First-principles data

Q: What does harmonic transition-state theory on optB88-vdW//rev-vdW-DF2 give for the dissociation of adsorbed MoOF₄ into adsorbed MoF₄ and O on Al-precovered Mo(110) (14.3 Al atoms per nm²) (simulation cell of 1.12 nm² in the surface plane) (remark: the same calculation in rev-vdW-DF2 missed its lab check on clean surfaces' barriers; the barrier may be far too high, as the path may not begin at the reactant's lowest pose; the barrier may be far too high, as the top wasn't joined to the reactant; no saddle, as the path falls straight to the products; may be too fast, as any rise to the separated fragments isn't counted)?
A: The log10 of the reaction probability per incident gas molecule at 300 °C is 0.0.

Task: estimate the rev-vdW-DF2//r²SCAN+rVV10 result for the etch step (*Si)2(*SiF)SiF + F(g) → (*Si)2SiF2 + *SiF• (F• breaking the Si-Si dimer bond; biaxially strained by +2%) on Si(100)-(2×1), with one F on each dimer atom (1.23 nm² cell) (remark: not checked against measurements).
Answer: reaction energy ΔE_r from the isolated reactants to the product -4.20 eV

Task: estimate the r²SCAN + harmonic transition-state theory result for a Ge DB backed by three Ge atoms near the Ge(001)/Al₂O₃ interface (0.6 Å into the Ge from interface 2, the lower (001) face of Ge against Al2O3, total charge 0, reaction: Ge-H → bare Ge + H in a nearby bond) (remark: one path at one site in one model; only H's modes are counted; no tunnelling; not checked against measurements).
Answer: hydrogen-to-deuterium isotope effect on the forward reaction rate at 125 °C 2.1, hydrogen-to-deuterium isotope effect on the forward reaction rate at 400 °C 1.7, reverse H/D kinetic isotope effect at 125 °C 1.6 and reverse H/D kinetic isotope effect at 400 °C 1.5

Task: estimate the r²SCAN on HSE06 geometries result for a Cu interstitial next to a Zr-on-Hf substitution in monoclinic HfO₂ (#14) (charge 0, spin 1/2, about C1 symmetry, nucleus: Hf with 7 O at 2.04 to 2.25 Å, 3.41 Å from the atom with the most spin) (remark: hardly checked against measurements for such a metal; this charge is never the stable one; the isotropic part lacks core polarization).
Answer: ¹⁷⁷Hf isotropic hyperfine parameter a_iso 19.1 MHz and ¹⁷⁷Hf dipolar HFC A_dip (A∥ = A_iso + 2A_dip) -0.61 MHz